{"formula": "NiAs-type BeTe", "xc": "r2SCAN+rVV10", "ΔHf [eV per atom]": 0.08}
{"formula": "La5N4Cl", "sg": "C2/m, no. 12", "xc": "vdW-DF3-opt2", "ΔHf [eV per atom]": -1.62}
{"formula": "CaTeO4", "sg": "Pbcn, no. 60", "xc": "r2SCANh", "ΔHf [eV per atom]": -1.96}
{"formula": "Pt2SeS", "sg": "P-4m2, no. 115", "xc": "r2SCANh", "ΔHf [eV per atom]": -0.53}